DFT results

[HSE06] Ti2Mo2C3 in P-1: volume per atom = 11.2 Å³/atom
[OFR2] Hf4Zr2VSb2 in Amm2: volume per atom = 20.9 Å³/atom
[r²SCAN] Zr4N3O in Cmmm: volume per atom = 12.1 Å³/atom
[PET-OMat-S (machine-learned potential)] Y2BiPS2 in P-4m2: volume per atom = 22.4 Å³/atom
[PET-MAD-S 1.6+D3(BJ) (machine-learned potential)] SbSeCl in P63mc: volume per atom = 27.7 Å³/atom
[HSE06] SbVO4 in Pbcn: volume per atom = 13.6 Å³/atom
[MACE-MPA-0 (machine-learned potential)] KNaLa2Sn4O12 in I4/mmm: volume per atom = 13.7 Å³/atom
[PET-OMat-S (machine-learned potential)] MgCd2Hg2S5 in I-4m2: volume per atom = 25.8 Å³/atom
[PBEsol] In3N2P in Imm2: volume per atom = 18.3 Å³/atom
[PET-OMat-S (machine-learned potential)] Ti5Zn4Al in P4/mmm: volume per atom = 15.7 Å³/atom
[PBEsol] Ag2Ga2SeTe3 in C2: volume per atom = 28.4 Å³/atom
[PBEsol] Sc4WRu5 in P4/mmm: volume per atom = 15.6 Å³/atom
[PBEsol] Ba4Si3Ge9 in Cm: volume per atom = 22.8 Å³/atom
[r²SCAN] Mg2LaPt in Cmcm: volume per atom = 23.5 Å³/atom
[SevenNet-0 (machine-learned potential)] LuZnSn2 in P4/nmm: volume per atom = 23.0 Å³/atom
[PBEsol] Fe2Ni3Al3 in Amm2: volume per atom = 11.5 Å³/atom